{"formula": "tetragonal B2AsP", "sg": "P-42c, tetragonal", "xc": "r²SCAN", "largest principal value of the r2SCAN BTE lattice thermal conductivity tensor at 300 K [W m-1 K-1]": 274.48}
{"formula": "tetradymite-type Bi2TeSe2", "xc": "r2SCAN+rVV10", "largest principal value of the r2SCAN BTE lattice thermal conductivity tensor at 300 K [W m-1 K-1]": 2.17}